[HSE06 on r2SCAN geometries] InGaZnO4 in the amorphous phase, O atom (bonded to 2 In and 1 Ga; 3.17 Å from the defect) at an O vacancy holding one H (charge -1; as H on metal; the missing O was bonded to 2 In and 1 Ga; nearest metals In at 1.9 Å, In at 2.5 Å, Ga at 3.1 Å, Ga at 3.7 Å and Ga at 3.8 Å) (remark: such values missed their lab check; a learned potential made the glass; it may ionize in a larger cell; metals trap two of the electrons, and in HSE06 such forms are almost never as stable as charge +1): ¹⁷O quadrupolar coupling constant C_Q = 4.48 MHz
[LAK on r2SCAN geometries] amorphous In-Ga-Zn oxide (In:Ga:Zn = 1:3:2), O atom (bonded to 1 In and 2 Ga; 3.81 Å from the defect) at an O vacancy holding one H (charge +1; as H on metal; the missing O was bonded to 1 In, 1 Ga and 1 Zn; nearest metals Zn at 1.8 Å, In at 2.2 Å, Ga at 2.7 Å, Zn at 3.3 Å and Zn at 3.7 Å) (remark: such values missed their lab check; a learned potential made the glass): ¹⁷O quadrupolar coupling constant C_Q = 5.60 MHz
[HSE06 on r2SCAN geometries] amorphous mixed oxide of indium, gallium and zinc in the atomic proportions 1:1:4, O atom (bonded to 1 In, 1 Ga and 1 Zn at 1.83 to 2.11 Å), pristine, quenched model 3 (remark: such values missed their lab check; a learned potential made the glass): ¹⁷O quadrupolar coupling constant C_Q = 4.90 MHz
[r2SCAN meta-GGA] amorphous mixed oxide of indium, gallium and zinc in the atomic proportions 1:2:1, O atom (bonded to 2 Ga and 1 Zn; 3.22 Å from the defect) at an O vacancy (charge +2; the missing O was bonded to 3 Ga; nearest metals Ga at 2.5 Å, Ga at 2.6 Å, Ga at 2.8 Å, Zn at 3.5 Å and Ga at 3.6 Å) (remark: such values missed their lab check; a learned potential made the glass; includes a lasting rearrangement of the glass): ¹⁷O quadrupolar coupling constant C_Q = 5.93 MHz, η (EFG) = 0.51